First-principles data

When an isolated sheet of tin selenide (SnSe) [P21/m] (4 layers) is calculated with DFT (LDA) (remark: doubtful: the cells may differ in a second way, such as a distortion that only some of them made, so their differences needn't come from the stated change), the energy of cleavage is 0.38 J/m².